First-principles data

gamma-zinc phosphate (temperature: 200) was studied in r²SCAN, where its phonon thermal conductivity κph in the direction where it is highest, from the Boltzmann equation with r2SCAN at 200 K equals 2.39 W/mK, its isotope-pure κph at T = 200 K, averaged over directions (BTE, r2SCAN) equals 1.86 W/mK, its four-phonon scattering rate of heat-carrying phonons normalized to their total rate at 200 K (Boltzmann equation, r2SCAN functional) equals 18.1 %, its r2SCAN BTE mean free path Λ50 at 50% thermal conductivity accumulation at 200 K equals 9.8 nm, its lattice contribution to the thermal conductivity along a at 200 K (Boltzmann transport, r2SCAN functional) equals 1.98 W/mK and its κL along b at 200 K (r2SCAN, phonon BTE) equals 1.24 W/mK.